Calculated properties

Calculations on Co$_{3}$Rh$_{2}$ [I4/mmm, #139] with SevenNet-0 (machine-learned potential) yield a Voigt–Reuss–Hill shear modulus of 67.36 GPa, an E$_{VRH}$ of 184.4 GPa, an elastic stiffness coefficient c$_{11}$ of 369.3 GPa, an elastic stiffness coefficient c$_{12}$ of 157.1 GPa, an elastic stiffness coefficient c$_{13}$ of 208.6 GPa and an elastic stiffness coefficient c$_{33}$ of 246.9 GPa.
Calculations on the neutral point defect V$_{Mo}$ (site 2 of 2) in Mo$_{3}$Nb$_{2}$N$_{5}$ [P$\bar{6}$m2, #187] (supercell of 40 atoms) with r2SCAN+SOC yield a DOS near E$_{F}$ (about ±0.4 eV) of 0.392 states/eV per atom.
Calculations on a (101)-oriented slab of AgTi (thickness ≈ 14 Å, Cd substituted for the outermost Ag) with BLYP yield a workfunction of 3.35 eV.
Calculations on the point defect Te$_{S}$ in 2H-TaS$_{2}$ (site fraction 1/16) with HSE03 (remark: doubtful: the cells may differ in a second way, such as a distortion that only some of them made, so their differences needn't come from the stated change) yield a DOS near E$_{F}$ (about ±0.4 eV) of 0.466 states/eV per atom.
With PBEsol, we obtain for VAu$_{2}$AgSe$_{4}$ [P$\bar{4}$2m, #111] (remark: doubtful: the cell and its end members may not have kept one structure) a mixing enthalpy with respect to P$\bar{4}$3m Au$_{3}$VSe$_{4}$ and P$\bar{4}$3m Ag$_{3}$VSe$_{4}$ of -0.078 meV/atom.
Calculations on a (010)-oriented slab of Co$_{3}$RbO$_{6}$ (approximately 13 Å thick, indexed in the unit cell of the ordered structure) with HSE06 yield a net magnetic moment μ of 0.33 μB/atom.
With HSE06, we obtain for Ni substituting for Fe (12-fold site) in Fe5GaP [P4/mmm] (1 in 20) a DOS near E$_{F}$ (about ±0.4 eV) of 0.339 states/eV per atom, a spin polarization P close to the Fermi level of -15.97 %, a net μ$_{spin}$ per cell of 56.58 Bohr magnetons and a highest spin magnetic moment among all atomic sites of 3.119 Bohr magnetons.
Calculations on a (001)-oriented surface of rocksalt YSb (t$_{film}$ = 12.2 Å) with HSE06 yield a DOS near E$_{F}$ (about ±0.2 eV) of 0.063 states/eV per atom.
With r2SCAN+D3(BJ)-ATM, we obtain for the neutral point defect As$_{i}$ in GaIn$_{4}$As$_{3}$Sb$_{2}$ [Cm, #8] (supercell of 30 atoms) a calculated highest occupied to lowest unoccupied eigenvalue gap of 0.000 eV.
Calculations on the point defect Sb$_{Cd}$ (site 5 of 5) in Zn$_{5}$Cd$_{5}$S$_{8}$Te$_{2}$ [P1, #1] (site fraction 1/10) with PBEsol (remark: doubtful: it relaxed to a cell whose proportions differ from the given one's by over 8%) yield a substitution energy of 2.49 eV.
Calculations on Y$_{4}$CN [Imma, #74] with LDA (remark: doubtful: it includes the strain energy of another functional's geometry) yield a ΔH$_{f}$ of -0.91 eV per atom.
With r²SCAN, we obtain for a vanadium substitutional on Ti (site 1 of 3) in Mo$_{2}$Ti$_{5}$C$_{7}$ [R$\bar{3}$m, #166] (20% V substitution) a DOS near E$_{F}$ (about ±0.4 eV) of 0.313 states/eV per atom.